P4/nmm HfSiS(001) on P63/mmc Co(0001) by r²SCAN+rVV10 => work of separation W_sep 1.75 J m-2, shortest interfacial contact distance 2.16 Å, contact potential difference Φ(HfSiS) − Φ(Co) -0.296 eV
tetragonal ZrO2(100)/cubic GeTe(110) junction, coincidence cell 2 by r²SCAN+rVV10 with HSE06 band edges => valence-band edge of ZrO2 above that of GeTe -3.99 eV, conduction-band edge of ZrO2 above that of GeTe 1.42 eV
P(010)/Ca2V2O7(001) junction by r²SCAN+rVV10 with HSE06 band edges => valence-band edge of P above that of Ca2V2O7 3.23 eV, conduction-band edge of P above that of Ca2V2O7 -0.886 eV
Hf(0001)/YIr2(111) junction by r²SCAN+rVV10 => work of separation W_sep 4.19 J m-2, shortest interfacial contact distance 2.66 Å, contact potential difference Φ(Hf) − Φ(YIr2) 1.23 eV